Relaxed structures from a DFT study of these cases:
- an N vacancy with added H near the interface of SiO2 on the polar faces of Al0.25Ga0.75N
- an N vacancy near the interface of SiO2 on the polar faces of Al0.25Ga0.75N

They can include metastable forms and reference structures, such as a clean host or a free molecule. Learned potentials proposed many of the starting structures, and made any amorphous part.

A periodic cell (Al20Ga59H7N74O73Si33, charge -1, net moment 1 μB), relaxed in r2SCAN:
266
Lattice="11.4786 0 0 -0.4415 11.4701 0 0.8757 -0.6175 24.9292" pbc="T T T"
N 2.296 8.873 0.412
N 8.487 7.217 0.503
N 4.621 11.091 0.556
N 9.397 4.194 0.652
N 6.237 4.93 0.71
N 3.291 5.752 0.693
N 0.152 6.48 0.674
N 5.422 7.964 0.66
N 1.877 0.447 0.831
N 7.219 1.942 0.83
N 1.03 3.43 0.816
N 10.757 9.598 0.814
N 7.785 10.357 0.814
N 10.375 1.166 0.897
N 4.127 2.733 0.914
Ga 8.023 5.436 1.241
Ga 1.914 7.066 1.242
Ga 10.292 7.748 1.221
Ga 4.09 9.329 1.192
Ga 6.791 0.122 1.319
Ga 3.742 0.884 1.281
Ga 11.149 4.734 1.313
Ga 7.21 8.553 1.3
Al 1.054 10.099 1.261
Al 0.595 1.693 1.431
Ga 9.009 2.428 1.37
Ga 2.781 4.011 1.404
Al 5.015 6.208 1.355
Al 9.488 10.889 1.408
Ga 5.901 3.208 1.468
N 3.721 0.9 3.248
N 8.024 5.489 3.22
N 1.969 7.057 3.227
N 10.27 7.761 3.19
N 7.147 8.524 3.236
N 4.101 9.267 3.187
N 1.101 10.025 3.173
N 6.769 0.135 3.262
N 0.628 1.691 3.29
N 8.97 2.453 3.307
N 2.803 4.043 3.331
N 11.166 4.734 3.253
N 4.999 6.262 3.253
N 9.444 10.835 3.274
N 5.897 3.255 3.374
Ga 10.781 9.542 3.839
Ga 1.949 0.372 3.859
Ga 10.32 1.171 3.889
Ga 7.202 1.927 3.928
Ga 4.113 2.698 3.927
Ga 1.028 3.485 3.928
Ga 9.39 4.256 3.901
Al 6.307 5.021 3.906
Al 3.255 5.791 3.894
Ga 0.163 6.524 3.857
Ga 8.507 7.263 3.872
Al 5.41 8.031 3.855
Al 2.381 8.803 3.866
Ga 7.655 10.316 3.878
Ga 4.566 11.063 3.886
N 1.936 0.385 5.8
N 10.309 1.167 5.813
N 9.441 4.274 5.84
N 6.306 5.026 5.797
N 3.221 5.803 5.792
N 0.187 6.5 5.822
N 8.511 7.288 5.816
N 5.392 8.076 5.764
N 2.406 8.788 5.789
N 10.768 9.552 5.78
N 7.613 10.348 5.817
N 4.593 11.057 5.836
N 7.182 1.906 5.851
N 4.1 2.7 5.859
N 0.99 3.503 5.854
Al 6.761 0.145 6.416
Ga 0.607 1.678 6.43
Ga 8.973 2.456 6.415
Al 11.179 4.754 6.446
Al 1.926 7.035 6.417
Ga 10.294 7.776 6.43
Ga 1.051 10.071 6.432
Ga 9.417 10.833 6.386
Ga 3.71 0.885 6.472
Ga 5.878 3.238 6.479
Ga 2.777 4.01 6.466
Ga 8.063 5.506 6.498
Ga 4.989 6.297 6.51
Ga 7.158 8.548 6.468
Al 4.138 9.324 6.465
N 6.798 0.185 8.266
N 8.982 2.461 8.323
N 11.179 4.739 8.33
N 1.927 7.022 8.311
N 9.416 10.826 8.307
N 3.681 0.935 8.408
N 0.631 1.641 8.358
N 5.84 3.282 8.428
N 2.802 3.977 8.403
N 8.009 5.482 8.444
N 10.257 7.788 8.369
N 7.108 8.514 8.425
N 4.175 9.324 8.382
N 1.042 10.127 8.394
N 5.027 6.297 8.501
Ga 10.291 1.157 8.914
Ga 2.391 8.812 8.932
Ga 7.632 10.333 8.916
Al 1.95 0.431 8.962
Ga 7.213 1.967 8.965
Al 4.098 2.71 8.977
Ga 1.018 3.443 9.023
Ga 9.408 4.227 9.006
Ga 0.136 6.529 8.97
Ga 10.709 9.57 8.976
Al 6.294 5.004 9.136
Ga 3.238 5.752 9.09
Ga 8.489 7.273 9.077
Al 5.385 8.066 9.155
Ga 4.648 11.166 9.159
N 10.244 1.164 10.812
N 4.056 2.746 10.813
N 7.62 10.316 10.82
N 1.883 0.423 10.854
N 7.252 1.963 10.896
N 9.413 4.155 10.919
N 0.136 6.542 10.896
N 2.266 8.747 10.87
N 0.961 3.345 10.965
N 8.495 7.261 11.013
N 10.676 9.595 10.963
N 6.301 4.982 11.101
N 3.154 5.788 11.088
N 5.29 8.069 11.132
Ga 0.994 10.114 11.223
Ga 6.605 0.135 11.278
Al 1.824 7.028 11.418
Al 0.496 1.565 11.488
Al 8.98 2.408 11.512
Ga 5.826 3.119 11.545
Ga 11.178 4.713 11.516
Ga 9.324 10.887 11.452
Ga 7.16 8.57 11.603
Ga 3.698 0.984 11.677
Ga 2.725 3.906 11.674
Ga 8.147 5.443 11.685
Ga 10.262 7.782 11.72
Ga 4.959 6.218 11.861
Al 3.809 9.044 11.945
H 3.812 10.655 12.228
O 6.741 -0.179 13.064
O 11.648 0.93 13.088
O 5.36 2.259 13.102
O 9.29 2.2 13.211
H 2.716 3.808 13.196
H 10.478 7.925 13.232
O 11.399 5.158 13.264
O 8.712 5.298 13.408
O 2.843 8.47 13.361
O 7.517 8.906 13.36
O 8.945 11.102 13.619
O 4.98 6.211 13.717
Si 10.244 1.094 13.883
Si 7.366 10.415 13.878
Si 10.106 5.221 14.215
Si 5.306 2.347 14.692
Si 3.093 8.913 14.924
O 4.139 10.153 14.873
O 3.782 2.685 15.127
O 6.421 3.476 15.056
O 10.228 3.964 15.233
Si 4.354 6.235 15.206
O 10.146 6.5 15.25
O 3.081 5.205 15.266
O 10.653 1.417 15.416
O 6.795 10.428 15.403
O 5.656 1.019 15.53
O 1.23 3.192 15.664
O 3.759 7.668 15.659
Si 2.758 3.713 15.812
O 1.775 9.31 15.794
Si 5.271 10.905 15.767
Si 11.145 2.882 15.972
O 7.938 5.374 16.133
Si 7.28 3.886 16.34
Si 9.047 6.545 16.417
O 5.386 6.026 16.464
O 8.583 8.109 16.6
O 10.84 9.551 16.672
O 8.343 2.763 16.808
Si 0.898 9.289 17.157
O 4.898 10.545 17.3
O 3.103 3.736 17.377
Si 9.402 9.273 17.383
O 10.808 2.908 17.573
O 6.258 3.938 17.613
O 8.513 10.61 17.645
Si 5.794 5.455 17.931
O 9.641 6.143 17.877
O 1.013 7.884 17.994
Si 9.281 2.788 18.139
O 1.383 10.487 18.17
O 7.086 6.097 18.727
Si 5.363 -0.443 18.842
Si 3.166 4.533 18.759
O 1.883 5.502 18.899
O 4.501 5.456 18.89
O 9.822 8.796 18.881
Si 8.461 -0.059 18.991
O 4.438 0.882 19.03
O 9.085 1.425 18.969
Si 8.634 5.634 19.044
O 6.876 0.005 19.147
O 8.844 4.022 19.112
Si 1.456 7.006 19.295
Si 1.627 -0.468 19.709
O 3.24 3.346 19.83
O 4.442 9.767 19.768
O 2.079 1.056 19.986
O 2.749 7.715 19.959
Si 3.538 1.782 20.05
O 11.114 10.829 20.108
Si 9.925 9.745 20.193
O 8.572 10.61 20.298
O 9.094 6.324 20.425
O 11.737 6.811 20.394
Si 3.288 9.064 20.67
O 2.046 10.098 20.733
Si 10.336 7.061 21.149
O 10.149 8.656 21.344
O 4.358 1.854 21.437
O 5.798 -0.26 22.065
O 3.659 8.672 22.21
Si 5.267 1.164 22.555
O 10.225 6.483 22.694
O 6.176 8.654 23.123
O 5.342 4.186 23.217
O 1.559 7.347 23.215
O 6.466 1.956 23.313
O 8.789 4.117 23.336
O 11.516 4.254 23.257
O 2.755 4.751 23.312
O 10.191 1.929 23.36
O 7.437 6.281 23.384
O 8.21 -0.534 23.541
O 1.558 0.912 23.458
O 4.714 6.622 23.503
Si 2.703 8.415 23.517
O 8.753 8.361 23.538
Ga 6.028 10.386 23.51
O 2.02 9.904 23.62
O 10.346 10.38 23.58
O 4.141 0.689 23.703
Ga 7.026 3.739 23.693
Ga 1.178 5.604 23.65
Si 8.986 6.783 23.702
Ga 11.294 0.621 23.849
Si 10.214 3.478 23.765
Si 4.209 5.102 23.822
Si 6.175 7.258 23.813
Si 2.727 -0.019 24.002
Si 8.875 9.889 23.974
H 8.057 1.295 24.733
H 1.933 2.806 24.72
H 11.581 9.065 24.721
H 5.082 2.162 24.829

A periodic cell (Al20Ga59H7N74O73Si33, charge +1, net moment 1 μB), relaxed in r2SCAN:
266
Lattice="11.4786 0 0 -0.4415 11.4701 0 0.8757 -0.6175 24.9292" pbc="T T T"
N 2.282 8.836 0.432
N 8.473 7.176 0.499
N 4.601 11.058 0.568
N 9.382 4.157 0.668
N 6.222 4.896 0.729
N 3.276 5.718 0.701
N 0.139 6.445 0.682
N 5.404 7.93 0.667
N 7.202 1.904 0.849
N 1.014 3.395 0.827
N 10.735 9.558 0.825
N 7.762 10.321 0.831
N 1.856 0.414 0.853
N 10.355 1.134 0.912
N 4.11 2.7 0.941
Ga 8.009 5.402 1.237
Ga 1.9 7.029 1.239
Ga 10.273 7.709 1.212
Ga 4.074 9.295 1.19
Ga 6.77 0.084 1.319
Ga 3.722 0.849 1.278
Ga 11.134 4.699 1.31
Ga 7.195 8.513 1.288
Al 1.032 10.064 1.254
Al 0.573 1.659 1.434
Ga 8.991 2.391 1.374
Ga 2.764 3.979 1.403
Al 4.999 6.174 1.355
Al 9.467 10.854 1.404
Ga 5.888 3.172 1.474
N 8.009 5.448 3.227
N 1.952 7.013 3.238
N 10.254 7.72 3.196
N 7.133 8.483 3.239
N 4.084 9.226 3.204
N 1.082 9.983 3.179
N 6.752 0.093 3.279
N 3.703 0.857 3.265
N 0.608 1.65 3.302
N 8.951 2.41 3.323
N 2.785 4.002 3.342
N 11.15 4.692 3.263
N 4.982 6.22 3.262
N 9.426 10.796 3.283
N 5.883 3.211 3.391
Ga 1.926 0.328 3.843
Ga 0.145 6.482 3.844
Al 5.399 7.987 3.839
Ga 10.763 9.501 3.826
Ga 10.301 1.129 3.886
Ga 7.186 1.883 3.929
Ga 4.097 2.659 3.913
Ga 1.012 3.442 3.919
Ga 9.371 4.214 3.891
Al 6.293 4.978 3.898
Al 3.239 5.75 3.888
Ga 8.49 7.221 3.858
Al 2.36 8.759 3.853
Ga 7.641 10.273 3.868
Ga 4.55 11.021 3.878
N 1.912 0.338 5.804
N 10.292 1.121 5.826
N 9.419 4.224 5.843
N 6.293 4.974 5.802
N 3.207 5.755 5.803
N 0.166 6.452 5.83
N 8.492 7.243 5.817
N 5.385 8.024 5.762
N 2.381 8.737 5.795
N 10.753 9.511 5.783
N 7.601 10.305 5.83
N 7.165 1.855 5.872
N 4.087 2.655 5.863
N 0.976 3.451 5.857
N 4.576 11.01 5.865
Al 6.758 0.097 6.406
Ga 3.674 0.851 6.425
Ga 0.587 1.631 6.424
Ga 8.958 2.411 6.408
Ga 2.759 3.958 6.445
Al 11.159 4.699 6.42
Al 1.902 6.982 6.401
Ga 10.273 7.736 6.405
Al 4.115 9.254 6.41
Ga 1.032 10.026 6.418
Ga 9.406 10.787 6.381
Ga 5.863 3.191 6.467
Ga 8.051 5.462 6.483
Ga 4.982 6.245 6.482
Ga 7.15 8.504 6.451
N 6.773 0.123 8.305
N 8.955 2.402 8.332
N 11.156 4.669 8.31
N 1.907 6.964 8.322
N 9.405 10.778 8.319
N 3.656 0.88 8.407
N 0.62 1.586 8.371
N 5.824 3.227 8.442
N 2.792 3.908 8.399
N 7.997 5.437 8.444
N 10.232 7.756 8.354
N 7.099 8.477 8.428
N 4.153 9.245 8.357
N 1.036 10.079 8.409
N 5.026 6.248 8.497
Ga 10.276 1.108 8.909
Ga 0.077 6.464 8.9
Ga 2.362 8.756 8.9
Ga 7.641 10.274 8.927
Ga 4.579 11.069 8.854
Al 1.924 0.378 8.974
Ga 7.192 1.927 8.959
Al 4.087 2.657 8.973
Ga 0.999 3.395 9.009
Ga 9.389 4.176 8.988
Ga 3.244 5.679 9.027
Ga 10.705 9.522 8.978
Al 6.29 4.952 9.122
Ga 8.477 7.228 9.063
Al 5.394 8.009 9.123
H 4.804 11.157 10.638
N 10.234 1.122 10.814
N 4.051 2.667 10.825
N 11.556 6.484 10.822
N 7.656 10.272 10.85
N 1.89 0.375 10.898
N 7.235 1.927 10.916
N 9.396 4.114 10.908
N 2.295 8.68 10.878
N 0.95 3.306 10.963
N 3.157 5.721 11.041
N 8.484 7.228 11.005
N 10.707 9.547 10.975
N 6.292 4.927 11.109
N 5.31 8.061 11.117
Al 1.78 6.915 11.189
Ga 1.017 10.052 11.297
Ga 6.882 0.155 11.448
Al 0.473 1.535 11.494
Al 8.997 2.387 11.512
Ga 11.155 4.672 11.51
Ga 9.386 10.842 11.495
Ga 5.803 3.08 11.587
Ga 7.19 8.523 11.647
Ga 2.696 3.875 11.666
Ga 8.149 5.411 11.683
Ga 10.261 7.726 11.714
Ga 3.62 1.038 11.755
Ga 4.953 6.159 11.822
Al 3.824 8.855 11.928
O 11.631 0.904 13.091
O 5.306 2.158 13.123
O 6.697 -0.315 13.15
O 9.255 2.153 13.21
H 2.761 3.725 13.185
O 11.422 5.195 13.225
H 10.491 7.883 13.219
O 8.746 5.317 13.386
O 7.542 8.846 13.408
O 2.915 9.148 13.356
O 4.871 6.383 13.637
O 8.951 11.072 13.618
Si 10.238 1.086 13.908
Si 7.409 10.345 13.96
Si 10.14 5.267 14.203
Si 5.358 2.381 14.73
O 6.46 3.57 14.926
Si 3.11 9.209 14.993
O 4.266 10.312 15.098
O 3.839 2.696 15.191
O 10.262 3.989 15.181
O 3.111 5.203 15.222
Si 4.269 6.351 15.152
O 10.181 6.555 15.218
O 10.652 1.446 15.422
O 3.534 7.75 15.463
O 6.914 10.462 15.488
O 5.857 1.134 15.615
O 1.257 3.193 15.636
Si 2.778 3.734 15.834
O 1.798 9.579 15.861
Si 5.44 11.028 15.936
Si 11.164 2.921 15.963
O 7.939 5.506 16.048
Si 7.288 4.014 16.246
O 5.337 6.268 16.387
Si 9.076 6.649 16.387
O 8.659 8.223 16.589
O 10.857 9.722 16.732
O 8.326 2.892 16.772
Si 0.912 9.446 17.224
O 3.055 3.813 17.401
O 6.189 4.098 17.444
Si 9.425 9.386 17.44
O 10.797 3 17.546
O 5.106 10.677 17.459
O 8.481 10.68 17.733
Si 5.773 5.614 17.829
O 9.643 6.212 17.841
O 1.032 7.993 17.976
Si 9.264 2.892 18.111
O 1.414 10.594 18.273
O 7.079 6.212 18.629
Si 3.182 4.636 18.768
O 4.498 5.592 18.806
O 9.105 1.533 18.948
O 1.904 5.609 18.924
O 9.869 8.902 18.926
Si 5.446 -0.348 19.009
Si 8.611 5.732 19.002
Si 8.5 0.048 19.086
O 4.466 0.942 19.141
O 8.8 4.119 19.076
Si 1.443 7.111 19.296
O 6.932 0.145 19.367
Si 1.683 -0.341 19.807
O 4.515 9.802 19.835
O 3.346 3.465 19.85
O 2.08 1.209 20.023
O 2.695 7.863 19.987
Si 3.559 1.891 20.116
O 11.194 10.877 20.244
Si 9.979 9.823 20.265
O 9.051 6.422 20.386
O 11.7 6.884 20.361
O 8.662 10.737 20.376
Si 3.321 9.157 20.727
O 2.175 10.295 20.828
Si 10.308 7.108 21.139
O 10.137 8.697 21.391
O 4.332 1.929 21.531
O 5.772 -0.241 22.08
O 3.662 8.693 22.255
Si 5.241 1.173 22.603
O 10.195 6.465 22.66
O 6.163 8.632 23.132
O 5.343 4.182 23.217
O 1.563 7.308 23.216
O 11.499 4.229 23.273
O 2.743 4.705 23.323
O 6.444 1.938 23.384
O 10.162 1.903 23.375
O 8.78 4.114 23.361
O 7.409 6.249 23.385
O 1.535 0.881 23.478
O 4.681 6.607 23.517
Si 2.693 8.385 23.536
Ga 6.003 10.366 23.502
O 8.187 -0.564 23.561
Ga 1.172 5.57 23.648
O 8.729 8.322 23.56
O 10.324 10.348 23.617
O 4.119 0.649 23.739
Ga 7.017 3.727 23.706
Si 8.965 6.739 23.689
O 1.979 9.86 23.669
Si 10.2 3.452 23.776
Si 4.195 5.076 23.822
Si 6.152 7.231 23.813
Ga 11.268 0.593 23.853
Si 2.7 -0.056 24.018
Si 8.848 9.853 23.985
H 1.918 2.768 24.73
H 11.558 9.03 24.732
H 8.035 1.262 24.752
H 5.082 2.132 24.857

A periodic cell (Al20Ga59H7N74O73Si33, charge +1, net moment 1 μB), relaxed in r2SCAN:
266
Lattice="11.4786 0 0 -0.4415 11.4701 0 0.8757 -0.6175 24.9292" pbc="T T T"
N 2.272 8.846 0.428
N 8.465 7.189 0.506
N 4.594 11.069 0.563
N 9.371 4.169 0.669
N 6.215 4.91 0.723
N 3.268 5.731 0.699
N 0.127 6.457 0.685
N 5.399 7.941 0.665
N 1.846 0.427 0.847
N 7.195 1.916 0.843
N 1.001 3.409 0.823
N 10.724 9.57 0.822
N 7.757 10.331 0.824
N 10.344 1.143 0.907
N 4.1 2.714 0.93
Ga 8 5.414 1.244
Ga 1.889 7.039 1.238
Ga 10.264 7.722 1.221
Ga 4.066 9.305 1.185
Al 1.02 10.075 1.249
Ga 6.765 0.096 1.314
Ga 3.714 0.863 1.27
Ga 11.121 4.711 1.316
Ga 7.188 8.525 1.291
Al 0.56 1.674 1.429
Ga 8.984 2.403 1.376
Ga 2.751 3.993 1.397
Al 4.991 6.185 1.354
Al 9.459 10.866 1.408
Ga 5.881 3.186 1.464
N 8.001 5.462 3.236
N 1.94 7.026 3.234
N 10.242 7.735 3.205
N 7.126 8.496 3.239
N 4.075 9.238 3.198
N 1.065 9.994 3.171
N 6.744 0.108 3.274
N 3.69 0.877 3.257
N 0.587 1.671 3.297
N 8.943 2.426 3.324
N 2.771 4.021 3.333
N 11.137 4.707 3.268
N 4.975 6.232 3.262
N 9.416 10.812 3.285
N 5.878 3.23 3.378
Ga 1.905 0.343 3.82
Al 5.392 8 3.84
Al 2.347 8.773 3.844
Ga 10.747 9.516 3.836
Ga 10.286 1.144 3.897
Ga 7.176 1.903 3.922
Ga 4.091 2.687 3.896
Ga 1.001 3.459 3.923
Ga 9.362 4.227 3.906
Al 6.285 4.991 3.906
Al 3.229 5.766 3.888
Ga 0.136 6.495 3.85
Ga 8.478 7.235 3.872
Ga 7.631 10.284 3.867
Ga 4.538 11.037 3.865
N 1.875 0.352 5.769
N 10.268 1.134 5.843
N 4.084 2.698 5.837
N 6.286 4.986 5.813
N 3.198 5.776 5.802
N 0.157 6.466 5.835
N 8.477 7.258 5.834
N 5.381 8.038 5.761
N 2.366 8.753 5.779
N 10.728 9.525 5.798
N 7.587 10.315 5.825
N 4.557 11.033 5.849
N 7.155 1.876 5.861
N 0.968 3.47 5.865
N 9.411 4.236 5.864
Al 6.75 0.117 6.382
Ga 3.635 0.896 6.354
Ga 0.569 1.649 6.417
Ga 8.933 2.426 6.434
Al 11.151 4.717 6.441
Al 1.895 7.001 6.404
Ga 10.263 7.741 6.416
Al 4.101 9.266 6.391
Ga 1.019 10.04 6.401
Ga 9.377 10.8 6.405
Ga 5.859 3.201 6.481
Ga 2.755 3.982 6.451
Ga 8.04 5.475 6.502
Ga 4.974 6.261 6.494
Ga 7.138 8.525 6.473
N 6.758 0.142 8.263
N 3.58 0.955 8.285
N 11.154 4.691 8.338
N 1.907 6.99 8.317
N 4.144 9.263 8.323
N 0.596 1.607 8.369
N 8.923 2.412 8.367
N 2.793 3.939 8.412
N 10.229 7.752 8.368
N 1.018 10.095 8.39
N 9.357 10.79 8.363
N 5.83 3.225 8.465
N 7.992 5.451 8.467
N 5.024 6.263 8.504
N 7.09 8.505 8.464
Ga 4.515 11.126 8.706
Al 1.909 0.395 8.917
Ga 10.265 1.134 8.908
Ga 0.103 6.488 8.94
Ga 2.366 8.78 8.905
Ga 10.692 9.526 8.947
Ga 7.169 1.887 9.029
Al 4.081 2.675 8.958
Ga 1.003 3.412 9.013
Ga 9.382 4.186 9.014
Ga 7.562 10.32 8.98
Al 6.282 4.96 9.143
Ga 3.238 5.713 9.053
Ga 8.469 7.243 9.08
Al 5.373 8.03 9.144
H 4.983 0.123 10.21
N 10.29 1.133 10.821
N 4.086 2.617 10.844
N 1.983 0.357 10.881
N 9.413 4.106 10.939
N 0.143 6.524 10.868
N 2.357 8.75 10.873
N 10.702 9.553 10.947
N 7.237 1.838 11.007
N 0.981 3.308 10.968
N 8.49 7.24 11.033
N 7.564 10.331 10.956
N 6.29 4.923 11.13
N 3.172 5.731 11.054
N 5.303 8.07 11.128
Ga 1.02 10.041 11.241
Al 1.858 6.994 11.287
Ga 3.818 0.805 11.366
Ga 9.372 10.851 11.363
Al 0.55 1.534 11.497
Al 9.014 2.362 11.54
Ga 11.192 4.687 11.514
Ga 5.834 3.066 11.607
Ga 7.156 8.517 11.624
Ga 2.734 3.862 11.668
Ga 8.147 5.405 11.699
Ga 10.279 7.733 11.721
Ga 4.947 6.208 11.847
Ga 6.776 0.148 11.884
Al 3.921 9.159 11.951
O 4.495 10.884 12.127
O 11.711 0.896 13.091
O 5.489 2.012 13.141
O 9.294 2.075 13.233
H 2.809 3.791 13.184
O 11.43 5.184 13.24
H 10.454 7.932 13.231
O 8.75 5.317 13.403
O 2.894 8.875 13.365
O 7.374 8.941 13.417
O 4.966 6.286 13.684
O 9.07 11.031 13.775
Si 10.34 1.073 13.935
Si 7.558 10.397 14.004
Si 10.147 5.251 14.21
Si 5.357 2.408 14.715
O 6.497 3.544 14.945
O 3.838 2.845 15.028
Si 3.12 9.126 14.96
O 4.151 10.379 14.996
O 10.262 3.966 15.185
Si 4.354 6.353 15.184
O 10.198 6.531 15.236
O 3.074 5.33 15.262
O 10.759 1.447 15.439
O 6.789 10.662 15.366
O 1.28 3.27 15.642
O 3.798 7.819 15.561
O 5.677 1.184 15.711
Si 2.797 3.822 15.794
O 1.796 9.429 15.839
Si 5.279 11.068 15.909
Si 11.204 2.941 15.976
O 7.972 5.45 16.075
Si 7.322 3.96 16.272
O 5.394 6.149 16.426
Si 9.09 6.604 16.401
O 8.641 8.179 16.564
O 10.864 9.642 16.715
O 8.37 2.831 16.765
Si 0.921 9.362 17.206
O 3.161 3.796 17.348
Si 9.429 9.327 17.418
O 5.024 10.595 17.409
O 6.254 4.016 17.499
O 10.833 2.99 17.559
O 8.487 10.632 17.671
Si 5.812 5.529 17.877
O 9.663 6.193 17.859
O 1.028 7.933 17.999
Si 9.299 2.844 18.111
O 1.426 10.539 18.224
Si 3.208 4.584 18.746
O 7.109 6.152 18.669
O 9.127 1.471 18.925
O 4.536 5.516 18.854
O 1.922 5.55 18.886
O 9.84 8.836 18.905
Si 5.424 -0.409 18.968
Si 8.499 -0.007 19.032
Si 8.646 5.683 19.023
O 4.459 0.887 19.113
O 8.839 4.069 19.078
O 6.923 0.081 19.264
Si 1.465 7.043 19.302
Si 1.671 -0.41 19.761
O 3.303 3.392 19.807
O 4.509 9.758 19.824
O 2.078 1.132 20.005
O 2.733 7.778 19.982
Si 3.549 1.83 20.091
Si 9.965 9.771 20.233
O 11.17 10.834 20.167
O 8.636 10.673 20.328
O 9.091 6.361 20.409
O 11.735 6.82 20.384
Si 3.317 9.097 20.712
O 2.135 10.199 20.782
Si 10.34 7.069 21.154
O 10.162 8.663 21.368
O 4.33 1.903 21.498
O 5.772 -0.246 22.07
O 3.655 8.677 22.251
Si 5.239 1.17 22.589
O 10.212 6.464 22.688
O 6.164 8.638 23.128
O 5.329 4.179 23.218
O 1.547 7.32 23.22
O 11.499 4.225 23.276
O 2.735 4.724 23.32
O 6.44 1.944 23.363
O 10.152 1.909 23.377
O 8.774 4.118 23.354
O 7.413 6.259 23.386
O 1.528 0.891 23.471
O 4.686 6.61 23.513
O 8.737 8.332 23.548
Si 2.682 8.392 23.534
Ga 6.001 10.371 23.499
O 8.184 -0.556 23.554
O 10.32 10.357 23.598
O 4.115 0.658 23.726
Ga 7.009 3.733 23.699
Ga 1.159 5.579 23.652
Si 8.967 6.75 23.696
O 1.981 9.873 23.655
Si 10.192 3.458 23.777
Si 4.188 5.085 23.821
Si 6.153 7.239 23.812
Ga 11.261 0.601 23.851
Si 2.694 -0.044 24.013
Si 8.847 9.862 23.979
H 8.036 1.273 24.745
H 1.9 2.787 24.726
H 11.542 9.038 24.729
H 5.067 2.149 24.846
